Calculated properties

| Formula | Space group | Case | Functional | Remark | Result |
|---|---|---|---|---|---|
| reaction cyclo[C(CH3)(Si)CHCHCHCH]* → (MeCp)* + Si* on Si-terminated HfSi(210) (axes b < c < a) | - | - | rev-vdW-DF2 | not checked against measurements | reaction energy (each species adsorbed separately) -0.95 eV |
| Cu2O | Pn-3m | Cu-site Zn, N↑ − N↓ equivalent to 0 μB at q = +1 and 1 μB at q = 0 | HISS | such values missed their lab check | emission width at 0 K (hole capture at charge 0) 0.19 eV |
| amorphous oxide with a metal composition of In:Ga:Zn = 4:1:1 | - | In atom (bonded to 5 O and 1 H; to 6 O without the defect; 2.06 Å from the defect) at an O vacancy holding two H (charge +2; as one H on metal and a hydroxyl; the missing O was bonded to 3 In and 1 Zn; nearest metals In at 2.1 Å, In at 2.3 Å, Zn at 2.3 Å, In at 2.6 Å and Ga at 3.3 Å) | HSE06 on r2SCAN geometries | such values missed their lab check, which had only other elements; a learned potential made the glass | quadrupole coupling C_Q of ¹¹⁵In 147 MHz |
| [Co(SO4)2(H2O)4]⁻(aq) | - | octahedral, singlet, ligand bound by 2 sulfuryl O; ligand, in any protonation state: sulfate | ωB97M-V/SMD//B3LYP-D4 with 12 explicit outer waters | - | total intrinsic atomic orbital charge on the outer waters 0.08 e |